Computed values

TaNbAu₂ (space group Cmm2, #35), (010)-oriented surface, 6.3 Å thick layer by r2SCAN → vacuum work function 4.43 eV
HfTaAu (space group P4/nmm, #129), (100)-oriented surface, 10.3 Å thick layer by r2SCAN → vacuum work function 3.87 eV
BaAgSi (space group Immm, #71), (100)-oriented surface, 8.9 Å thick layer by PBEsol → vacuum work function 3.20 eV
BaAu2AgGa (space group I-4m2), (100) surface, 4.4 Å film by HSE06 → vacuum work function 2.90 eV